Compound & Space group & System & Theory & Heat of formation [eV atom⁻¹] & observed \\
\hline
orthorhombic AlB$_{12}$C$_{6}$N$_{10}$ & Amm2, #38 & - & r²SCAN & -0.89 & - \\
Pb3Er8Bi5Te24 & Cm & - & r2SCAN+rVV10 & -0.93 & - \\
Ni25Si9 & P-3 & - & r²SCAN & -0.44 & - \\
orthorhombic Au$_{2}$AgPt$_{2}$K & Cmmm, #65 & - & r²SCAN & -0.07 & - \\
rhombohedral CuAsS$_{2}$ & R$\bar{3}$, #148 & - & r2SCAN+rVV10 & -0.17 & - \\
rhombohedral ZnHgO$_{2}$ & R$\bar{3}$m, #166 & - & HSE & -0.82 & - \\
Rh3Pt3Sn2Bi4 & P-3m1 & - & r2SCAN+rVV10 & -0.32 & - \\
monoclinic ScYBr$_{3}$ & C2/m, #12 & - & HSE06+D3 & -1.67 & - \\
cubic AlNi$_{8}$Co$_{12}$YLiB$_{6}$ & F$\bar{4}$3m, #216 & - & r²SCAN & -0.25 & - \\
orthorhombic K$_{4}$AgC$_{2}$N$_{4}$Br & Immm, #71 & - & r2SCAN+rVV10 & -0.58 & - \\
monoclinic ZnCu$_{2}$Ir & C2/m, #12 & - & r²SCAN & -0.05 & - \\
monoclinic scandium oxyorthosilicate & P2$_{1}$/c, #14 & - & r²SCAN & -3.54 & - \\
V2OF8 & C2/c & - & r2SCAN+U+rVV10 & -2.71 & - \\
orthorhombic TaTi$_{3}$FeO$_{10}$ & Imma, #74 & - & r2SCAN+U & -2.98 & - \\
KWO3 & P63/mmc & - & r²SCAN & -2.27 & - \\
BaTh(BO3)2 & R-3 & - & GGA-PBEsol & -3.06 & - \\
triclinic lithium teflate & P1, #1 & - & r²SCAN & -2.20 & - \\
YCd2Sc3Te8 & R-3m & - & r2SCAN+rVV10 & -1.20 & - \\
tetragonal Ti$_{2}$Zn$_{2}$Sr$_{6}$BaLiN$_{9}$ & P4/nmm, #129 & - & r²SCAN & -0.98 & - \\
cubic tungsten carbide & Fm$\bar{3}$m, #225 & no spin & r²SCAN & 0.32 & WC (α, P-6m2): formation enthalpy = -40 kJ/mol (single crystal) \\
ZrAlCN & P3m1 & - & r²SCAN & -1.06 & - \\
rhombohedral ZnLaAsO & R$\bar{3}$m, #166 & - & r2SCAN+rVV10 & -2.08 & - \\
monoclinic Mg$_{8}$Nb$_{7}$O$_{24}$(HCO$_{3}$) & Pm, #6 & - & r2SCANh & -2.74 & - \\
Na9CaZr24N36 & Pm & - & r²SCAN & -1.60 & - \\
trigonal Mg$_{2}$Si$_{5}$C$_{5}$O$_{4}$ & P3m1, #156 & - & r2SCAN+rVV10 & -1.45 & - \\
cubic perovskite FeBaO$_{3}$ & - & - & r2SCAN+U & -2.16 & - \\
orthorhombic InLiSiO$_{4}$ & Pnma, #62 & - & r²SCAN & -2.50 & - \\
Cs2MgGeTe4 & I-42m & - & HSE06+D3 & -0.85 & - \\
tetragonal NbAcO$_{4}$ & I4$_{1}$/a, #88 & - & r²SCAN & -3.43 & - \\
LaC9 & P6/mmm & - & r2SCAN+rVV10 & -0.08 & - \\
Y2Bi2O7 & C2221 & - & r²SCAN & -2.39 & - \\
cubic Co$_{2}$Zr$_{4}$C & Fd$\bar{3}$m, #227 & - & r²SCAN & -0.38 & - \\